Calculated properties

uncovered Re(0001) surface, reaction SiH2Cl2 → SiH2Cl* + Cl* (dissociative adsorption), 1.05 nm² simulation cell | transition-state theory on rev-vdW-DF2//r²SCAN+rVV10 (remark: r2SCAN+rVV10 missed its lab check on barriers; a lower path may exist) | log10 of the rate constant in s⁻¹ from the adsorbed state at 100 °C 8.7 | log10 of the rate constant in s⁻¹ from the adsorbed state at 200 °C 9.6 | log10 of the rate constant in s⁻¹ from the adsorbed state at 300 °C 10.2 | log10 of the rate constant in s⁻¹ from the adsorbed state at 400 °C 10.7
amorphous Ga-Zn oxide (Ga:Zn = 1:1), O atom (bonded to 3 Zn at 1.90 to 1.95 Å), defect-free, quenched sample 5 | DFT-r2SCAN (remark: such values missed their lab check; a learned potential made the glass) | ¹⁷O NMR quadrupolar coupling parameter C_Q 2.61 MHz | asymmetry η_Q of the quadrupole coupling tensor 0.66
single Ge-for-Co substitution in the surface plane of CoSi2(110) with mixed Co/Si termination | RPBE on rescaled rev-vdW-DF2 geometries (remark: the same calculation in rev-vdW-DF2 missed its lab check on pure metals) | substitution energy of Ge for Co relative to solid Ge and ferromagnetic bulk Co 0.58 eV | segregation energy relative to the equivalent site 3.8 Å below the surface (negative if this site is favored) -1.84 eV
decomposition of Ni(CH2CHCH2)2* to Ni(CH2CHCH2)(CH2CHCH)* + H* over Al/Ni-terminated NiAl(110) in the presence of coadsorbed CH3CH(CH2)CH3 (2.1 nm⁻²), periodic surface cell of 0.94 square nanometres | harmonic transition-state theory on rev-vdW-DF2 (remark: this method missed its lab check on clean surfaces' barriers; may be too fast, as any rise to the separated fragments isn't counted) | log10 k_fwd (s⁻¹) at 200 °C 9.9 | log10 k_fwd (s⁻¹) at 300 °C 10.5 | log10 k_fwd (s⁻¹) at 400 °C 11.0 | log10 of the reactive sticking probability at 300 °C, assuming no blocking by the layer -0.4
single germanium vacancy near the boundary between SiO2 and (001) Si0.5Ge0.5 pseudomorphically strained to silicon, 9.0 Å into Si0.5Ge0.5 from interface 2, 2 Ge/2 Si-bonded site, E_F at VBM(Si0.5Ge0.5), Ge reservoir | DFT-HSE06 (remark: one site in one model; not checked against measurements) | formation energy for a defect charge of +1 3.66 eV | formation energy for a defect charge of -4 6.31 eV
substitutional Cl on the O site in amorphous In-Zn-O (In:Zn = 5:1), relative to half a molecule each of Cl2 and O2, electron chemical potential at the CBM, O site originally bonded to In at 2.04, 2.07 and 2.11 Å | HISS (remark: a learned potential made the glass; not checked against measurements; one site in one model; it settled at another place or with other bonds) | energy of formation for charge state +1 0.74 eV
a-GaZnO (Ga:Zn = 5:1), O atom (bonded to 3 Ga; 2.91 Å from the defect) at interstitial H (charge -1; as H on metal; nearest metals Ga at 1.5 Å, Ga at 2.5 Å, Ga at 2.8 Å, Ga at 2.9 Å and Ga at 2.9 Å) | DFT-r2SCAN (remark: such values missed their lab check; a learned potential made the glass; usually not the lowest form at this charge; includes a lasting rearrangement of the glass) | ¹⁷O NMR quadrupolar coupling parameter C_Q 5.31 MHz | asymmetry η_Q of the quadrupole coupling tensor 0.37
Ir(111) (clean), band of the Ir-C stretch of CH2 bonded to C and Ir (mixed with the skeletal bend at CH bonded to two C, Ir and Pt; skeletal bend at C bonded to three C and Pt; one mode per cell) at the reacting site after the step Pt(MeCp)Me3 → C9H15Pt* + H* (Pt(MeCp)Me3 dissociates at a C-H bond of the ring's methyl), slab model with a cell area of 1.0 nm² | r²SCAN+rVV10 (remark: such values missed their lab check in r2SCAN+rVV10; the product may have lower forms) | band position (harmonic approximation) 480 cm⁻¹ | harmonic frequency with H replaced by D 461 cm⁻¹
gaseous AsMe2(OiPr), name: isopropoxydimethylarsine | PBE0-D3(BJ)//ωB97X-D3(BJ) (remark: not checked against measurements) | vertical ionisation energy (VIE) 8.56 eV | first adiabatic ionization energy 7.84 eV
wurtzite GaN with 12.5% Ca and 12.5% Ge on the cation sublattice, zero stress, single Ga36Ca6Ge6N48 SQS, monodomain state | DFT-PBEsol (remark: not checked against measurements) | piezoelectric tensor element e33 0.85 C/m² | piezoelectric tensor element e31 -0.39 C/m² | piezoelectric tensor element e15 -0.31 C/m² | e31,f -0.67 C/m²
an O vacancy with added F near the interface of orthorhombic Hf0.5Zr0.5O2(100) on amorphous SiO2, 1.9 Å into the amorphous SiO2 from interface 1 | DFT-HSE06 (remark: one site in one model) | M_tot (spin) for charge state -1 0.00 Bohr magnetons | minimum bond length at the F atom (F–Si bond), charge state -1 1.796 Å | IAO charge on the fluorine atom (q = -1) -0.54 e
HfZrO4 (P21), interstitial Au, an ordered alloy, in the growth that favours it most, with chemical potentials relative to the elements of 0 eV for Au | r²SCAN with HSE06 band edges (remark: a lower state may be missing; not checked against measurements) | defect formation energy of the +3 charge state for E_F at the valence band edge 0.77 eV | defect formation energy of the +2 charge state for E_F at the valence band edge 2.50 eV | defect formation energy of the +1 charge state for E_F at the valence band edge 4.10 eV | defect formation energy of the 0 charge state for E_F at the valence band edge 7.67 eV | defect formation energy of the -1 charge state for E_F at the valence band edge 10.64 eV | formation energy with the Fermi level at midgap 6.95 eV